With r²SCAN+rVV10, we obtain for Ca3Pt2Bi3 [Cmcm] a reflectance at 450 nm of 45 %, a reflectance at 550 nm of 43 %, a reflectance at 633 nm of 47 % and a reflectance at 650 nm of 48 %.

With r2SCAN meta-GGA, we obtain for Ba2SrPd4Sn3 [P-4m2] a reflectance at 450 nm of 40 %, a reflectance at 550 nm of 40 %, a reflectance at 633 nm of 54 % and a reflectance at 650 nm of 54 %.

With r2SCAN meta-GGA, we obtain for MgZrRh [P4/nmm] a reflectance at 450 nm of 57 %, a reflectance at 550 nm of 53 %, a reflectance at 633 nm of 51 % and a reflectance at 650 nm of 52 %.

With r2SCAN meta-GGA, we obtain for Li2Hg2In [P4/mbm] a reflectance at 450 nm of 71 %, a reflectance at 550 nm of 74 %, a reflectance at 633 nm of 82 % and a reflectance at 650 nm of 82 %.

With r2SCAN meta-GGA, we obtain for Ca2Pt3AgSn4 [P-4m2] a reflectance at 450 nm of 46 %, a reflectance at 550 nm of 60 %, a reflectance at 633 nm of 64 % and a reflectance at 650 nm of 64 %.

Calculations on YPd4Au3O12 [Im-3] with r2SCAN meta-GGA yield a reflectance at 450 nm of 30 %, a reflectance at 550 nm of 35 %, a reflectance at 633 nm of 32 % and a reflectance at 650 nm of 33 %.

With r2SCAN meta-GGA, we obtain for Y2IrSi3 [Fmmm] a reflectance at 450 nm of 47 %, a reflectance at 550 nm of 45 %, a reflectance at 633 nm of 45 % and a reflectance at 650 nm of 45 %.

Calculations on CaCoPN [P4/nmm] with r2SCAN meta-GGA yield a reflectance at 450 nm of 31 %, a reflectance at 550 nm of 30 %, a reflectance at 633 nm of 25 % and a reflectance at 650 nm of 24 %.

Calculations on Ba2ZnAl7 [P-4m2] with r2SCAN meta-GGA yield a reflectance at 450 nm of 63 %, a reflectance at 550 nm of 60 %, a reflectance at 633 nm of 59 % and a reflectance at 650 nm of 59 %.

With r2SCAN meta-GGA, we obtain for CaLa2Zn9 [R-3m] a reflectance at 450 nm of 66 %, a reflectance at 550 nm of 65 %, a reflectance at 633 nm of 65 % and a reflectance at 650 nm of 65 %.

Calculations on Ni8Al2Sb [C2/m] with r2SCAN meta-GGA yield a reflectance at 450 nm of 47 %, a reflectance at 550 nm of 57 %, a reflectance at 633 nm of 61 % and a reflectance at 650 nm of 61 %.

Calculations on Rh2Ga2Ge [P-3m1] with r2SCAN meta-GGA yield a reflectance at 450 nm of 45 %, a reflectance at 550 nm of 50 %, a reflectance at 633 nm of 50 % and a reflectance at 650 nm of 49 %.